Computed values

Q: What does r2SCAN give for neodymium (space group P-3m1) (without spin polarization)?
A: The formation energy is 0.05 eV/atom.